Compound  Case  Functional  Remark  Activation barrier (from the adsorbed state) [eV]  Transition-state energy (relative to the separated reactants) [eV]
amorphous Si3N4 film surface with NH2 and NH site densities of 4.3 and 4.3 nm⁻², respectively  reaction N-H* + Cu(dmap)2 → N-Cu(dmap)* + Hdmap (Cu(dmap)2 = bis(1-dimethylamino-2-propoxo)copper), 2.33 nm² cell  rev-vdW-DF2//r2SCAN+rVV10  r2SCAN+rVV10 missed its lab check on barriers; its edge-sharing tetrahedra may be unusually reactive; one patch of a glass that a learned potential made; the slab has a lower form  0.77  -0.39